Calculated properties

Q: What does LDA give for AgIn2Sn2 (I4/mmm, #139) (-1% strain applied along the [110] axis)?
A: The DOS near EF (about ±0.2 eV) is 0.400 states/eV per atom.

Task: estimate the r2SCAN result for Cs2HgPBr6 (P4/mmm).
Answer: DOS near EF (about ±0.2 eV) 0.118 states/eV per atom

Task: estimate the LDA result for ordered Ta0.5Nb0.5N (P-6m2, #187) (under biaxial strain of +2% in the (0001) plane, other dimensions fixed).
Answer: DOS near EF (about ±0.2 eV) 0.215 states/eV per atom and average Fermi velocity 4.410 10⁵ m/s

Q: What does PW91 give for AlRu (Pm-3m, #221) (constrained to the HfRu lattice)?
A: The DOS near EF (about ±0.2 eV) is 1.117 states/eV per atom, the average Fermi velocity is 4.172 10⁵ m/s, the Voigt–Reuss–Hill shear modulus is 44.66 GPa, the E_VRH is 106.5 GPa, the second-order elastic constant C11 is 113.0 GPa and the second-order elastic constant C12 is 30.10 GPa.
When unstrained AlRu (B2, Pm-3m) is measured, the Young's modulus is 267 GPa.

Q: What does PBE give for CoRu (R-3m) (remark: not the ground state)?
A: The DOS near EF (about ±0.2 eV) is 1.329 states/eV per atom and the average Fermi velocity is 4.189 10⁵ m/s.

Q: What does revPBE+D3(BJ) give for AuCuSn2 (P-3m1, #164) (remark: doubtful: the k-mesh, or the interpolation on it, may be too coarse)?
A: The DOS near EF (about ±0.2 eV) is 0.315 states/eV per atom and the average Fermi velocity is 11.44 10⁵ m/s.

Task: estimate the PBE result for Si2CGe (R3m) (+3% biaxial strain in the (0001) plane).
Answer: DOS near EF (about ±0.2 eV) 0.067 states/eV per atom, strain energy 17.89 meV per atom and ⟨σ∥⟩ (tension positive) 5.944 GPa

Task: estimate the revPBE result for hcp Sc.
Answer: DOS near EF (about ±0.2 eV) 1.914 states/eV per atom and average Fermi velocity 2.433 10⁵ m/s